Calculated properties

With r2SCAN on HSE06 geometries, we obtain for the (Oᵢ + Si(In)) complex in c-In₂O₃ (charge +2, spin 1/2, on the In site with 6 O at a mean 2.19 Å, about C1 symmetry, nucleus: O with 1 O at 1.32 Å and 3 In at 2.21 to 2.49 Å, 1.32 Å from the atom with the most spin) (remark: in a test radical the isotropic part was over 25% off the all-electron value) a ¹⁷O hyperfine coupling (Axx + Ayy + Azz)/3 of -44.4 MHz and a ¹⁷O dipolar hyperfine coupling T (A∥ = a_iso + 2T) of -56.9 MHz. Calculations on a V(Al) center in θ-Al₂O₃ (No. 12) (charge +1, spin 1, on the Al site with 4 O at a mean 1.77 Å, about C1 symmetry, nucleus: O with 4 Al at 1.80 to 2.04 Å, 2.63 Å from the atom with the most spin) with DD-PBE0 on HSE06 geometries (remark: the state is in doubt) yield a ¹⁷O hyperfine coupling (Axx + Ayy + Azz)/3 of -3.71 MHz, a ¹⁷O dipolar hyperfine coupling T (A∥ = a_iso + 2T) of -2.54 MHz, an eQV_zz/h at the ¹⁷O nucleus of -0.97 MHz and a Voronoi spin population of the atom of 0.026 electrons. With r2SCAN on HSE06 geometries, we obtain for Al on Hf's site next to a vacancy of O in HfZrO4 (Pc) (polar orthorhombic phase, Hf and Zr in alternate (001) planes, charge +2, spin 1/2, on the O site with 2 Hf and 2 Zr at a mean 2.19 Å, about C1 symmetry, nucleus: O with 1 Al at 1.96 Å, 1 Hf at 2.05 Å and 1 Zr at 2.19 Å, 2.39 Å from the atom with the most spin) (remark: in a test radical the isotropic part was over 25% off the all-electron value) a ¹⁷O hyperfine coupling (Axx + Ayy + Azz)/3 of -45.5 MHz and a ¹⁷O dipolar hyperfine coupling T (A∥ = a_iso + 2T) of -33.6 MHz. Calculations on a Taᵢ center in monoclinic HfO₂ (charge -2, spin 1/2, about C1 symmetry, nucleus: O with 4 Hf at 2.15 to 2.27 Å and 1 Ta at 2.22 Å, 2.22 Å from the atom with the most spin) with DD-PBE0 on HSE06 geometries (remark: this charge is never the stable one) yield a ¹⁷O hyperfine coupling (Axx + Ayy + Azz)/3 of -5.99 MHz, a ¹⁷O dipolar hyperfine coupling T (A∥ = a_iso + 2T) of -2.18 MHz and a Voronoi spin population of the atom of 0.035 electrons. Calculations on the (C(O) + As(Si)) complex in α-quartz O₂Si (No. 154) (charge 0, spin 1/2, about C1 symmetry, nucleus: O with 1 C at 1.35 Å and 1 Si at 1.64 Å, 1.35 Å from the atom with the most spin) with DFT-HSE06 yield a ¹⁷O hyperfine coupling (Axx + Ayy + Azz)/3 of -26.6 MHz, a ¹⁷O dipolar hyperfine coupling T (A∥ = a_iso + 2T) of -19.9 MHz, an eQV_zz/h at the ¹⁷O nucleus of -9.72 MHz, a quadrupole asymmetry parameter of 0.57, a Voronoi spin population of the atom of 0.112 electrons and a s contribution to the site's PAW-sphere spin magnetisation of 0.003 electrons. With DD-PBE0 on HSE06 geometries, we obtain for F on O's site next to interstitial H in Si2N2O (Cmc21) (charge -1, spin 1/2, about Cs symmetry, nucleus: O with 2 Si at 1.63 Å, 3.66 Å from the atom with the most spin) (remark: this charge is never the stable one) a ¹⁷O hyperfine coupling (Axx + Ayy + Azz)/3 of -3.60 MHz, a ¹⁷O dipolar hyperfine coupling T (A∥ = a_iso + 2T) of -1.66 MHz, an eQV_zz/h at the ¹⁷O nucleus of -5.11 MHz and a Voronoi spin population of the atom of 0.009 electrons. Calculations on Sn on Zn's site next to a vacancy of Zn in wurtzite ZnO (P63mc) (charge +2, spin 1, about Cs symmetry, nucleus: O with 4 Zn at 1.95 to 1.99 Å, 3.02 Å from the atom with the most spin, mean of 2 alike) with DFT-HSE06 yield a ¹⁷O hyperfine coupling (Axx + Ayy + Azz)/3 of -2.03 MHz, a ¹⁷O dipolar hyperfine coupling T (A∥ = a_iso + 2T) of -2.91 MHz, an eQV_zz/h at the ¹⁷O nucleus of -0.61 MHz, a quadrupole asymmetry parameter of 0.52, a Voronoi spin population of the atom of 0.031 electrons and a s contribution to the site's PAW-sphere spin magnetisation of 0.001 electrons. With PBEsol on HSE06 geometries, we obtain for Mg on Ti's site in anatase TiO2 (I41/amd) (charge -1, spin 1/2, about C2v symmetry, nucleus: O with 2 Ti at 2.07 Å and 1 Mg at 2.18 Å, with the most spin) (remark: this charge is never the stable one) a ¹⁷O hyperfine coupling (Axx + Ayy + Azz)/3 of -26.5 MHz, a ¹⁷O dipolar hyperfine coupling T (A∥ = a_iso + 2T) of -103 MHz, an eQV_zz/h at the ¹⁷O nucleus of -11.0 MHz and a Voronoi spin population of the atom of 0.709 electrons. Calculations on the (Oᵢ + F(C)) complex in 4H-CSi (4H polytype, charge 0, spin 1/2, on the quasi-cubic site of C, about Cs symmetry, nucleus: O with 2 Si at 1.64 to 1.65 Å, part of the defect, 2.79 Å from the atom with the most spin) with DD-PBE0 on HSE06 geometries (remark: probably depends on the cell's size) yield a ¹⁷O hyperfine coupling (Axx + Ayy + Azz)/3 of -48.6 MHz, a ¹⁷O dipolar hyperfine coupling T (A∥ = a_iso + 2T) of -1.54 MHz, an eQV_zz/h at the ¹⁷O nucleus of -5.96 MHz and a Voronoi spin population of the atom of 0.021 electrons. Calculations on a Co(Ga) center in monoclinic Ga₂O₃ (charge -1, spin 3/2, on the Ga site with 6 O at a mean 2.00 Å, about Cs symmetry, nucleus: O with 2 Ga at 1.81 Å and 1 Co at 2.00 Å, 2.0 Å from the atom with the most spin) with PBEsol on HSE06 geometries yield a ¹⁷O hyperfine coupling (Axx + Ayy + Azz)/3 of -21.9 MHz, a ¹⁷O dipolar hyperfine coupling T (A∥ = a_iso + 2T) of -1.71 MHz, an eQV_zz/h at the ¹⁷O nucleus of 5.62 MHz and a Voronoi spin population of the atom of 0.079 electrons. Calculations on N on O's site next to a vacancy of In in InGaZnO4 (P2/m) (Ga and Zn ordered in rows, charge 0, spin 1, on the In site with 6 O at a mean 2.19 Å and the O site with 1 Ga and 3 In at a mean 2.15 Å, about C1 symmetry, nucleus: O with 2 Ga at 1.87 to 2.19 Å and 2 Zn at 1.95 to 1.97 Å, 3.06 Å from the atom with the most spin) with DFT-HSE06 yield a ¹⁷O hyperfine coupling (Axx + Ayy + Azz)/3 of -5.75 MHz, a ¹⁷O dipolar hyperfine coupling T (A∥ = a_iso + 2T) of -1.74 MHz, a Voronoi spin population of the atom of 0.020 electrons, a s contribution to the site's PAW-sphere spin magnetisation of 0.001 electrons and a p-projected spin magnetization within the atom's PAW sphere of 0.016 electrons. With DFT-HSE06, we obtain for a N(O) center in periclase (MgO) (charge +2, spin 1/2, about C2v symmetry, nucleus: O with 1 N at 1.46 Å and 4 Mg at 1.98 to 2.29 Å, 1.46 Å from the atom with the most spin) (remark: this charge is never the stable one) a ¹⁷O hyperfine coupling (Axx + Ayy + Azz)/3 of -13.4 MHz, a ¹⁷O dipolar hyperfine coupling T (A∥ = a_iso + 2T) of -24.2 MHz, an eQV_zz/h at the ¹⁷O nucleus of -13.6 MHz, a quadrupole asymmetry parameter of 0.30, a Voronoi spin population of the atom of 0.124 electrons and a s contribution to the site's PAW-sphere spin magnetisation of 0.002 electrons. Calculations on Sb on Zr's site in monoclinic ZrO2 (P21/c) (charge 0, spin 1/2, about C1 symmetry, nucleus: O with 3 Zr at 2.16 to 2.28 Å and 1 Sb at 2.23 Å, 2.23 Å from the atom with the most spin) with DFT-HSE06 (remark: this charge is never the stable one) yield a ¹⁷O hyperfine coupling (Axx + Ayy + Azz)/3 of -48.8 MHz, a ¹⁷O dipolar hyperfine coupling T (A∥ = a_iso + 2T) of -14.3 MHz, an eQV_zz/h at the ¹⁷O nucleus of -2.23 MHz, a quadrupole asymmetry parameter of 0.21, a Voronoi spin population of the atom of 0.095 electrons and a s contribution to the site's PAW-sphere spin magnetisation of 0.006 electrons. Calculations on N on O's site in rutile GeO2 (P42/mnm) (charge +2, spin 1/2, about C1 symmetry, nucleus: O with 3 Ge at 1.86 to 1.90 Å, 2.49 Å from the atom with the most spin) with DFT-HSE06 (remark: this charge is never the stable one) yield a ¹⁷O hyperfine coupling (Axx + Ayy + Azz)/3 of -1.75 MHz, a ¹⁷O dipolar hyperfine coupling T (A∥ = a_iso + 2T) of -2.47 MHz, an eQV_zz/h at the ¹⁷O nucleus of 7.83 MHz, a quadrupole asymmetry parameter of 0.11, a Voronoi spin population of the atom of 0.010 electrons and a p-projected spin magnetization within the atom's PAW sphere of 0.008 electrons. Calculations on a V(O) center in hafnon (HfO₄Si) (charge -3, spin 1/2, about Cs symmetry, nucleus: O with 1 Si at 1.63 Å and 2 Hf at 2.12 to 2.25 Å, 3.73 Å from the atom with the most spin, mean of 2 alike) with DFT-HSE06 (remark: the state is in doubt) yield a ¹⁷O hyperfine coupling (Axx + Ayy + Azz)/3 of -6.49 MHz, a ¹⁷O dipolar hyperfine coupling T (A∥ = a_iso + 2T) of -1.12 MHz, an eQV_zz/h at the ¹⁷O nucleus of -3.03 MHz, a quadrupole asymmetry parameter of 0.85, a Voronoi spin population of the atom of 0.021 electrons and a s contribution to the site's PAW-sphere spin magnetisation of 0.001 electrons. With PBEsol on HSE06 geometries, we obtain for Ga on Sn's site in rutile SnO2 (P42/mnm) (charge +1, spin 1, about C2v symmetry, nucleus: O with 2 Sn at 2.19 Å and 1 Ga at 2.21 Å, with the most spin, mean of 2 alike) (remark: not a gapped ground state in this method) a ¹⁷O hyperfine coupling (Axx + Ayy + Azz)/3 of -10.3 MHz, a ¹⁷O dipolar hyperfine coupling T (A∥ = a_iso + 2T) of -40.5 MHz, an eQV_zz/h at the ¹⁷O nucleus of -5.34 MHz and a Voronoi spin population of the atom of 0.566 electrons.